When a defect pair of Al-site C and a vacant Al site (CAl–VAl) in sapphire (Al2O3) (most favourable atomic arrangement for each defect charge) is calculated with HSEsol (remark: the spin is unsure; not checked against measurements), the transition level above valence band (0/-1) is 1.35 eV, the pressure coefficient of the transition level's height above the valence band (0/-1) is 2 meV/GPa and the pressure coefficient of the transition level's depth below the conduction band (0/-1) is 48 meV/GPa.
When a defect pair of O-site C and Hf-site Y (CO–YHf) in monoclinic HfO2 (most favourable atomic arrangement for each defect charge) is calculated with r²SCAN (remark: not checked against measurements), the transition level above valence band (+2/0) is 2.29 eV, the pressure coefficient of the transition level's height above the valence band (+2/0) is 20 meV/GPa and the pressure coefficient of the transition level's depth below the conduction band (+2/0) is -15 meV/GPa.
When Li on Ga's site next to Si on Ga's site in β-Ga2O3 in C2/m (in its lowest form at each charge) is calculated with r²SCAN (remark: not checked against measurements), the transition level above valence band (+1/0) is 0.27 eV, the pressure coefficient of the transition level's height above the valence band (+1/0) is -4 meV/GPa and the pressure coefficient of the transition level's depth below the conduction band (+1/0) is 49 meV/GPa.
When Fe on Hf's site in HfZrO4 in Pc (net spin 6 μB at charge 0 and 5 μB at charge -1) is calculated with r²SCAN (remark: the same atoms are lower as another defect; the spin is unsure; this method missed its lab check), the transition level above valence band (0/-1) is 0.22 eV and the transition level below conduction band (0/-1) is 4.25 eV.
We ran G₀W₀@r²SCAN + r²SCAN relaxation energies on Al-site Pt (PtAl) in Al7BN8 in Cm, no. 8 (atomically ordered alloy, substitution at the 4b Wyckoff site, 4 neighbouring N atoms, average site–N distance 1.90 Å) (remark: spin-orbit coupling matters here, and is left out; less sure for a partly filled d or f shell; an unsure finite-size correction; the host's gap may be too narrow; not converged with the cell's size; not checked against measurements) and found that its transition level above valence band (-2/-3) is 3.74 eV.
We ran r²SCAN+rVV10 with HSE06 band edges on Mo-site Ba (BaMo) in 2H-MoSe2 (remark: not converged with the cell's size) and found that its transition level above valence band (+1/0) is 0.15 eV, its transition level below conduction band (+1/0) is 1.24 eV, its transition level above valence band (0/-1) is 0.40 eV and its transition level below conduction band (0/-1) is 0.99 eV.
When a defect pair of Si-site Ti and H in an interstitial position (Ti_Si–H_i) in 4H-SiC in P63mc, no. 186 (Si_k site, net magnetic moment 0 μB when the charge is +1 and 1 μB when it is 0) is calculated with HISS (remark: one charge is never the lowest (negative U); this method missed its lab check), the transition level above valence band (+1/0) is 2.20 eV and the transition level below conduction band (+1/0) is 1.48 eV.